{"formula": "MgZnS₂", "sg": "No. 8", "xc": "DFT-r2SCAN", "average distance between S and its 4 nearest neighbours [angstrom]": 2.394}
{"formula": "nisbite (nickel diantimonide)", "xc": "TM", "electronic DOS in a window of about ±0.2 eV centered on the Fermi energy [states/eV per atom]": 0.409}
{"formula": "V₆WSn", "sg": "No. 200", "xc": "HSE12", "average volume per atom [Å^3/atom]": 14.2}
{"formula": "CsK2TlCl4", "sg": "P2/m", "xc": "DFT-PBEsol", "reciprocal of the direction-averaged inverse hole effective mass [m₀]": 1.728, "polycrystalline shear modulus in the Voigt-Reuss-Hill approximation [GPa]": 8.41, "isotropic Young's modulus in the Voigt–Reuss–Hill (VRH) scheme [GPa]": 21.88, "Voigt-Reuss-Hill Poisson ratio ν_VRH": 0.300, "polycrystalline longitudinal sound velocity [km s⁻¹]": 2.909}
{"formula": "hexacelsian (barium aluminum silicate)", "sg": "No. 147", "xc": "DFT-HSE06", "theoretical direct band gap [eV]": 6.902}
{"formula": "CaCdBr2", "sg": "R-3m", "xc": "r2SCAN+rVV10", "average volume per atom [Å^3/atom]": 39.1}
{"formula": "Mg₃Mo₂WRh₆", "sg": "No. 65", "xc": "SOGGA", "enthalpy of formation [eV atom⁻¹]": -0.29}
{"formula": "V₅Ge", "sg": "No. 65", "xc": "DFT-r2SCAN", "electronic DOS in a window of about ±0.2 eV centered on the Fermi energy [states/eV per atom]": 0.821}